Computed values

Zr3C2 in P-3m1 by DFT (r2SCAN) → bulk elastic modulus 146 GPa